monoclinic GeSiN2O (No. 8), ε_biax = -1.5% in the (001) plane | DFT-PBEsol (remark: doubtful) | harmonic average of the effective mass of holes over crystal directions: 3.617 m₀
Lu2CH2 (I-4m2) | DFT-r2SCAN | harmonic average of the effective mass of holes over crystal directions: 0.522 m₀
tetragonal Ba2TiSnO6 (No. 123) | DFT-PBE (remark: doubtful) | harmonic average of the effective mass of holes over crystal directions: 1.164 m₀
tetragonal zirconium silicate (No. 113), pressurized to 2.5 GPa | DFT-PBEsol | harmonic average of the effective mass of holes over crystal directions: 2.160 m₀
WMo3S3Se5 (P3m1) | PBE+D3(BJ) | harmonic average of the effective mass of holes over crystal directions: 0.975 m₀
monoclinic ordered InP0.8As0.2 (No. 8) | DFT-r2SCAN | harmonic average of the effective mass of holes over crystal directions: 0.154 m₀
tetragonal ordered Cd0.5Hg0.5Br2 (No. 115) | PBEsol+D3(BJ) | harmonic average of the effective mass of holes over crystal directions: 0.587 m₀
rhombohedral Sc2BiAlO6 (No. 146), +4.5% shear, axes [11-20] and [0001] | DFT-PBE | harmonic average of the effective mass of holes over crystal directions: 2.416 m₀ | energy relative to the unstrained structure: 5.125 meV/atom | shear component of the stress tensor: 2.953 GPa
monoclinic ordered GeS0.25Te0.75 (No. 6) | rev-vdW-DF2 (remark: doubtful: the gap is so narrow that the bands may be inverted) | harmonic average of the effective mass of holes over crystal directions: 0.107 m₀
monoclinic Bi4O3Se3 (No. 5) | r2SCAN+D3(BJ)-ATM | harmonic average of the effective mass of holes over crystal directions: 0.657 m₀
MoCrO6 (Pm) | PBE+D3(BJ) (remark: doubtful) | harmonic average of the effective mass of holes over crystal directions: 2.185 m₀
hexagonal MgZn2O3 (No. 186) | DFT-PBEsol | harmonic average of the effective mass of holes over crystal directions: 0.651 m₀
hexagonal aluminum nitride (No. 194) | DFT (LDA) | harmonic average of the effective mass of holes over crystal directions: 1.905 m₀
trigonal Pb6SeS2Te3 (No. 157) | DFT-r2SCAN | harmonic average of the effective mass of holes over crystal directions: 0.532 m₀
monoclinic CdSn5S6 (No. 6) | DFT (LDA) | harmonic average of the effective mass of holes over crystal directions: 0.333 m₀
orthorhombic KLaTi2O6 (No. 38), uniaxial strain ε = +3% along [100] | DFT-PBEsol (remark: doubtful) | harmonic average of the effective mass of holes over crystal directions: 1.143 m₀
Li4Cl3Br (C2/m), +2.4% biaxial strain in the (010) plane, other dimensions held | DFT-PBEsol (remark: doubtful) | harmonic average of the effective mass of holes over crystal directions: 1.006 m₀
monoclinic ZrMoO5 (No. 6) | DFT-PBE | harmonic average of the effective mass of holes over crystal directions: 1.870 m₀
wurtzite boron nitride, uniaxial strain ε = +2.4% along [1-100] | DFT-PBE | harmonic average of the effective mass of holes over crystal directions: 0.692 m₀ | energy relative to the unstrained structure: 9.091 meV/atom | uniaxial stress (+ tensile, − compressive): 20.41 GPa
pyrite-type HInO2 | DFT-PBEsol (remark: doubtful) | harmonic average of the effective mass of holes over crystal directions: 1.769 m₀
orthorhombic ordered W0.25Mo0.75S2 (No. 44), ε_biax = +1.6% in the (010) plane | PBE+D3(BJ) | harmonic average of the effective mass of holes over crystal directions: 0.636 m₀ | energy relative to the unstrained structure: 7.350 meV/atom | mean biaxial stress (tension positive): 4.348 GPa
MgSiO3 (R32) | DFT-PBEsol (remark: doubtful) | harmonic average of the effective mass of holes over crystal directions: 2.634 m₀
SnSiS4 (P2/m) | DFT (LDA) | harmonic average of the effective mass of holes over crystal directions: 0.630 m₀
antifluorite Li6CoO4 | PBEsol+U | harmonic average of the effective mass of holes over crystal directions: 2.870 m₀ | max. atomic spin moment m_s: 2.591 μ_B
Ba3SrTa2O9 (P-3m1), +1.6% biaxial strain in the (11-20) plane | DFT-PBEsol (remark: doubtful) | harmonic average of the effective mass of holes over crystal directions: 1.790 m₀
orthorhombic ordered CoCl1.5I1.5 (No. 38) | rev-vdW-DF2 | harmonic average of the effective mass of holes over crystal directions: 1.800 m₀
Sr2HfPbO6 (P4/m) | LAK | harmonic average of the effective mass of holes over crystal directions: 1.253 m₀
monoclinic Ge5Si9 (No. 5), ε_biax = +1.6% in the (001) plane | DFT-PBE | harmonic average of the effective mass of holes over crystal directions: 0.157 m₀ | energy relative to the unstrained structure: 5.625 meV/atom | mean biaxial stress (tension positive): 2.565 GPa
cubic perovskite lead metastannate, uniaxial strain ε = +2% along [001] | vdW-DF-C09 (remark: doubtful) | harmonic average of the effective mass of holes over crystal directions: 1.536 m₀
monoclinic ordered CuIn0.5Ga0.5O2 (No. 10), uniaxial strain ε = -3% along [100] | PBEsol+D3(BJ) (remark: doubtful) | harmonic average of the effective mass of holes over crystal directions: 1.044 m₀
hexagonal Y3CdAlS7 (No. 173), ε_biax = -0.75% in the (0001) plane | DFT-PBEsol (remark: doubtful) | harmonic average of the effective mass of holes over crystal directions: 0.833 m₀
ordered W0.25Mo0.75S0.25Se1.75, nanosheet, under an in-plane biaxial strain of +2% | GFN1-xTB (tight binding) | harmonic average of the effective mass of holes over crystal directions: 1.699 m₀ | energy relative to the unstrained structure: 7.924 meV/atom | mean in-plane stress (σ_xx + σ_yy)/2 (negative in compression): 1.915 N/m